DFT results

[DFT (r2SCAN)] an O vacancy with added N near the interface of amorphous SiO2 on amorphous InGaZnO4, 0.3 Å into the amorphous SiO2 from interface 1 (remark: one site in one model; one charge is only metastable; the passivant doesn't stay bonded at the defect; a nearby site is lower; a lower state of another sort isn't counted; includes a wider rearrangement of the stack; an unsure charge correction; its depth differs with its charge; the same calculation in HSE06 missed its lab check): defect level (+4/+3) above E_V of a-InGaZnO4 = -0.01 eV